Simulation summary

C₂MoSi (space group P3m1); GGA-PBEsol; volume 11.4 A^3/atom